* FeGaO2Cl2, 2D form: HSE06 (remark: doubtful) conduction band minimum below the vacuum level 5.2 eV
* MgCdBr4, 2D form: PBEsol conduction band minimum below the vacuum level 3.7 eV